formula	symmetry	case	theory	remark	result
trigonal Al6 Cu3 Ir1	P3m1	-	PET-OMAD-S (machine-learned potential)	-	energy of formation -0.38 eV per atom
orthorhombic O4 Ti1 V1(100) surface	Pmma	7.6 Å film	HSE06 hybrid DFT	-	net moment 0.17 μB per atom
monoclinic C5 O1 Ti6(010) surface	C2/m	4.5 Å film	r2SCAN meta-GGA	-	surface energy 4.27 J/m²
orthorhombic Co5 Ir1 Rh2	C222₁	-	r2SCAN meta-GGA	-	mean distance from Ir to its 12 nearest neighbours 2.600 Å
orthorhombic In2 La1 Y3(110) surface	Pmc2₁	4.7 Å film	HSE06 hybrid DFT	-	computed band gap 0.00 eV
Ni7B3	P63mc	neutral C interstitial, 40-atom cell, Ni-rich	HSE06 hybrid DFT	doubtful: it includes the strain energy of another functional's geometry	defect formation energy 2.04 eV
Ta6Zn7	R-3m	-	MVS	-	density of states within about 0.4 eV of the Fermi level 0.436 states/eV per atom
tetragonal Ge1 N1 Ni1 Sr1(100) surface	P4/nmm	3.8 Å film	DFT (PBEsol)	-	surface energy 1.16 J/m²
cubic Fe1 Pd1 Rh1 Zn1(110) surface	F-43m	6.3 Å film	r2SCAN meta-GGA	-	density of states within about 0.2 eV of the Fermi level 0.512 states/eV per atom; spin polarisation near the Fermi level -47.36 %; largest spin moment on one atom 3.502 μB
monoclinic Ni2 Pt1(010) surface	C2/m	5.5 Å film	DFT (PBEsol)	-	mean distance to the nearest neighbour 2.499 Å; distance between the film's outermost nuclei 3.678 Å; shortest distance between two atoms 2.482 Å
orthorhombic ordered AlP₀.₂₅As₀.₇₅	Pmn2₁	substitutional Be on the Al site (site 3 of 4), 1 in 16	HSE06 hybrid DFT	-	computed widest gap near the Fermi level 1.952 eV; computed gap between filled and empty levels 0.000 eV
tetragonal Fe2 Lu1 Si2(100) surface	I4/mmm	5.8 Å film	HSE12s	doubtful: it includes the strain energy of another functional's geometry	surface energy 0.00 J/m²